* Ga4As3P (space group P-43m): r²SCAN lattice thermal conductivity along a at 300 K by the Boltzmann equation in r2SCAN 38.24 W/(m K), lattice thermal conductivity along b at 300 K by the Boltzmann equation in r2SCAN 38.24 W/(m K), lattice thermal conductivity along c at 300 K by the Boltzmann equation in r2SCAN 38.24 W/(m K), free path beyond which half of the heat is carried at 300 K by the Boltzmann equation in r2SCAN 351.8 nm, mean lattice thermal conductivity with one isotope of each element at 300 K by the Boltzmann equation in r2SCAN 38.97 W/(m K), share of the heat-carrying phonons' scattering that is by four-phonon collisions at 300 K by the Boltzmann equation in r2SCAN 8.9 %
* VAlAs2O6 (space group R3): r²SCAN+rVV10 formation energy -2.16 eV/atom
* SiTe (space group Cmc2_1): r²SCAN+rVV10 bulk modulus 28 GPa
* NiGeO3 (space group C2/m), temperature: 300: Boltzmann equation in the hybrid HSE06 mean width of the phonons, as a share of their frequency, in HSE06 at 300 K 1.2 %, share of the lattice thermal conductivity that is tunnelling between modes at 300 K by the Boltzmann equation in HSE06 1.19 %
* Bi2Al9CaSb7Te (space group R3m): Boltzmann equation in r²SCAN share of the lattice thermal conductivity that is tunnelling between modes at 300 K by the Boltzmann equation in r2SCAN 1.02 %, ratio of the lattice thermal conductivity in r2SCAN at 300 K in the best direction to that in the worst 4.3, lattice thermal conductivity in r2SCAN at 300 K in the worst direction 3.78 W/(m K), mean width of the phonons, as a share of their frequency, in r2SCAN at 300 K 0.3 %, mean lattice thermal conductivity at 300 K by the Boltzmann equation in r2SCAN 12.22 W/(m K)
* Zn2Sc2O(211) (space group Fd-3m): r²SCAN+rVV10 (remark: perhaps lowered by a distortion) surface energy 0.82 J/m2
* MgLa5 (space group P4/mmm): PBEsol net magnetic moment 0.00 μB/atom
* AgBr (space group P4/nmm): r²SCAN+rVV10 net magnetic moment 0.00 μB/atom
* Be2Zn3S5(10-1) (space group P2_1): r²SCAN surface energy 0.51 J/m2
* Pb2Ta2O7 (space group Cmc21), temperature: 300: Boltzmann equation in r²SCAN mean lattice thermal conductivity at 300 K by the Boltzmann equation in r2SCAN 1.85 W/(m K), lattice thermal conductivity in its worst direction at 300 K by the Boltzmann equation in r2SCAN 1.30 W/(m K), ratio of the best direction's lattice thermal conductivity to the worst's at 300 K by the Boltzmann equation in r2SCAN 2.19, mean width of the phonons, as a share of their frequency, in r2SCAN at 300 K 4.7 %, share of the lattice thermal conductivity that is tunnelling between modes in r2SCAN at 300 K 34 %
* NaBa3Hf2Nb2O12 (space group P-4m2): r²SCAN density 7.01 g/cm³, energy above competing phases 22 meV/atom, cohesive energy 6.61 eV/atom, states at Fermi level 0.20 per eV per atom
* Mn3NF3 (space group Pm-3m), temperature: 300: Boltzmann equation in r²SCAN+U mean width of the phonons, as a share of their frequency, at 300 K by the Boltzmann equation in r2SCAN+U 4.42 %, share of the lattice thermal conductivity that is tunnelling between modes at 300 K by the Boltzmann equation in r2SCAN+U 8.00 %
* Rb4NaGaP2 (space group Ibam): PBEsol volume 40.9 Å³/atom
* majindeite (Mo3Mg2O8): HSE06 electronic permittivity 5.10, lowest optical vibration at Γ 78 cm⁻¹, highest vibration at Γ, with the longitudinal shift 878 cm⁻¹
* TiHgO3 (space group R-3): HSE06 computed least direct gap 3.04 eV, density 8.01 g/cm³, energy above competing phases 68 meV/atom
* molybdenite (MoS2) (space group P6_3/mmc): G0W0 with spin-orbit coupling computed band gap 1.41 eV